Calculated properties

Calculations on a surface Zr atom (bonded to 6 O, and to N of the adsorbate; 1.5 Å below the adsorbate-free surface's top heavy atom) beside intact adsorbed NEt3 on hydroxyl-covered monoclinic ZrO2(-111) with a bridging OH density of 4.5 × 10¹⁴ cm⁻² (adsorbed at a surface density of 0.75 × 10¹⁴ per cm²) with r2SCAN on r2SCAN+rVV10 geometries yield a ground-state QTAIM charge of Zr of 2.64 e and a Bader charge of Zr with the core hole (hole charge included) of 2.67 e.